AsSbSTe2, neutral Sb vacancy in a sheet, under +1.6% of biaxial strain in its plane, 35-atom cell, from the pure elements | DFT-LDA | formation energy 1.69 eV